{"formula": "BiSb2Te", "sg": "R3m", "xc": "r2SCAN+rVV10", "computed band gap Eg [eV]": 0.00}
{"formula": "rock-salt SrTe", "sg": "Fm-3m", "xc": "r2SCANh", "net magnetization [Bohr magnetons per atom]": 0.00}
{"formula": "LiSi3As3", "sg": "Cmc21", "xc": "hybrid DFT (HSE06)", "computed Eg (direct) [eV]": 1.37}
{"formula": "Cu8H", "sg": "P-3m1", "xc": "r2SCAN, for the best-conducting or the mean polarisation", "remark": "above a zero of ε1 at 4.98 eV that is too damped to count", "Epl of the lowest plasmon mode (best-conducting or average polarization) [eV]": 13.15}
{"formula": "NbZn2Ga (1 1 0) surface", "sg": "P4/mmm", "xc": "DFT (r2SCAN)", "surface energy per unit area [J m⁻²]": 1.91}
{"formula": "Cu7MgGe8O24", "sg": "P2/m", "xc": "DFT-PBEsol", "formation energy from the elements [eV per atom]": -1.33}
{"formula": "WO2", "sg": "P212121", "case": "temperature: 300, grain: 50", "xc": "Boltzmann equation in PET-MAD, on a structure that the potential relaxed and DFT didn't", "orientationally averaged lattice thermal conductivity κ_lat with grain-boundary scattering (d = 50 nm, T = 300 K, ML potential, BTE) [W m⁻¹ K⁻¹]": 5.38}
{"formula": "GaAlSi2As2", "sg": "P3m1", "xc": "hybrid DFT (HSE06)", "minimum vertical separation between the two lowest conduction bands near the CBM (HSE06, up to 5 eV) [eV]": 0.38, "limited electron m*_DOS (HSE06) [m0]": 1.45}
{"formula": "Ca3NdO4", "sg": "R-3m", "xc": "DFT (r2SCAN)", "smallest principal value of ħω_p [eV]": 0.20, "intermediate-to-maximum principal plasma frequency ratio": 1, "solar absorptance of a flat surface [%]": 57, "visible light transmittance of a film 10 nm thick [%]": 66, "−ε′/ε″ (633 nm)": 0.00, "reflectance at 633 nm [%]": 23}
{"formula": "KScBr4", "sg": "P2/c", "xc": "hybrid DFT (HSE06)", "formation energy from the elements [eV per atom]": -1.91}
{"formula": "NaLaSn", "sg": "F-43m", "xc": "DFT (r2SCAN)", "shear modulus G [GPa]": 16, "Young's modulus E [GPa]": 41}
{"formula": "PbHfCl6", "sg": "P42/m", "xc": "r2SCAN+rVV10", "cell volume per atom [Å^3/atom]": 28.0}
{"formula": "LiInO2", "sg": "R-3m", "xc": "hybrid DFT (HSE06)", "net magnetization [Bohr magnetons per atom]": 0.00}
{"formula": "Li8Mg4Hg3ZnP8", "sg": "Pm", "xc": "DFT (r2SCAN)", "formation energy from the elements [eV per atom]": -0.58}
{"formula": "stannite Ag2ZnSiSe4", "sg": "I-42m", "xc": "DFT (r2SCAN)", "shear modulus G [GPa]": 18, "Young's modulus E [GPa]": 48}
{"formula": "Hf3TiNi2", "sg": "Fd-3m", "xc": "r2SCAN, Reuss's bound at 300 K", "r2SCAN Reuss-averaged bulk modulus at 300 K [GPa]": 132.1}